First-principles data

compound & case & functional & remark & dissociation energy D_0 [eV] \\
\hline
gas-phase dissociation RhMe(CO)4⁺ → RhMe(CO)3 + CO⁺ & - & ωB97M-V//ωB97X-D3(BJ) & not checked against measurements & 7.01 \\
unimolecular decomposition of the free C₂F₃Br cation to Br + C₂F₃⁺ & parent molecule: bromotrifluoroethylene & ωB97M-V//ωB97X-D3(BJ) & not checked against measurements; a ground state's spin is unsure & 3.95 \\
gas-phase dissociation Ni(MeCp)⁺ → Ni⁺ + MeCp & - & ωB97M-V//ωB97X-D3(BJ) & not checked against measurements; unsure, as CCSD(T) disagrees; a ground state's spin is unsure & 3.58 \\
gas-phase dissociation InMe(NH2)⁻ → In(NH2) + CH3⁻ & - & ωB97M-V//ωB97X-D3(BJ) & not checked against measurements; a structure keeps a stray imaginary mode & 2.25 \\
gas-phase dissociation HfCl2(NMe2)⁻ → HfCl2 + NMe2⁻ & - & ωB97M-V//ωB97X-D3(BJ) & not checked against measurements & 4.32 \\
gas-phase dissociation NbF5(PH3)⁺ (in loosely held pieces) → NbF5⁺ + PH3 & - & ωB97M-V//ωB97X-D3(BJ) & not checked against measurements; DFT may falsely share the charge between the ion's pieces & 3.96 \\
bond cleavage in isolated GeCl₂(NH₂)₂⁻ giving GeCl₂(NH₂) + NH₂⁻ & - & ωB97M-V//ωB97X-D3(BJ) & not checked against measurements & 3.88 \\
gas-phase unimolecular decomposition of the (CF₃)₂CO cation to CF₃C(O)CF₂ + F⁺ & parent molecule: hexafluoroacetone & ωB97M-V//ωB97X-D3(BJ) & not checked against measurements & 10.93 \\
the gas-phase dissociation Sn(OtBu)4⁻ → Sn(OtBu)3⁻ + OtBu & - & ωB97M-V//ωB97X-D3(BJ) & not checked against measurements & 1.34 \\
the gas-phase dissociation Zr(MeCp)Me(OMe)⁻ → Zr(MeCp)Me⁻ + OCH3 & - & ωB97M-V//ωB97X-D3(BJ) & not checked against measurements; a ground state's spin is unsure & 4.95 \\
gas-phase dissociation Ti(SiH3)Cl3⁺ (rearranged) → TiCl3 + SiH3⁺ & - & ωB97M-V//ωB97X-D3(BJ) & not checked against measurements & 1.93 \\
gas-phase fragmentation of the SiClBr₃⁻ anion to Cl⁻ and neutral SiBr₃ & - & ωB97M-V//ωB97X-D3(BJ) & not checked against measurements & 2.11 \\
SeF₃⁻ formation by gas-phase elimination of atomic O from SeOF₃⁻ & - & ωB97M-V//ωB97X-D3(BJ) & not checked against measurements & 4.53 \\
the gas-phase dissociation SiHF2Br⁺ → SiHFBr + F⁺ & - & ωB97M-V//ωB97X-D3(BJ) & not checked against measurements & 13.11 \\
TiBr₂⁻ formation by gas-phase elimination of atomic O from TiOBr₂⁻ & - & ωB97M-V//ωB97X-D3(BJ) & not checked against measurements; unsure, as CCSD(T) disagrees; a ground state's spin is unsure & 7.60 \\
gas-phase dissociation LaCl3(NCMe)⁻ → LaCl3⁻ + MeCN & NCMe: acetonitrile & ωB97M-V//ωB97X-D3(BJ) & not checked against measurements & 1.06 \\
gas-phase dissociation Te(iPr)⁻ → Te + iPr⁻ & - & ωB97M-V//ωB97X-D3(BJ) & not checked against measurements & 4.07 \\
gas-phase dissociation Al(iPr)Cl⁺ → AlCl + iPr⁺ & - & ωB97M-V//ωB97X-D3(BJ) & not checked against measurements & 1.49 \\
the gas-phase dissociation Ag(N2)⁻ → Ag⁻ + N2 & - & ωB97M-V//ωB97X-D3(BJ) & not checked against measurements & 0.03 \\
gas-phase dissociation MoO2(OEt)⁺ → MoO2⁺ + OEt & - & ωB97M-V//ωB97X-D3(BJ) & not checked against measurements; a structure keeps a stray imaginary mode & 4.42 \\
gas-phase fragmentation of the CHClBr⁻ anion to Br⁻ and neutral CHCl & - & ωB97M-V//ωB97X-D3(BJ) & not checked against measurements; a ground state's spin is unsure & 1.16 \\
gas-phase dissociation AlMe2(Me-amd)⁻ → AlMe(Me-amd)⁻ + CH3 & Me-amd: N,N'-dimethylacetamidinato & ωB97M-V//ωB97X-D3(BJ) & not checked against measurements; the ion is at best metastable; a dipole-bound anion wouldn't show in this basis & 2.63 \\
the gas-phase dissociation TeMe(SMe)⁻ → TeMe⁻ + SMe & - & ωB97M-V//ωB97X-D3(BJ) & not checked against measurements & 1.06 \\
dissociation of RhBr⁺ in vacuum into a neutral rhodium atom and a singly charged bromine cation & - & ωB97M-V//ωB97X-D3(BJ) & not checked against measurements; includes a large, rough spin-orbit shift; a ground state's spin is unsure; an atom's spin-orbit lowering may be too small & 6.13 \\